Simulation summary

r²SCAN+U gives Ca8Mg5Fe2Si16O48 [C2, No. 5] a bulk elastic modulus of 111 GPa.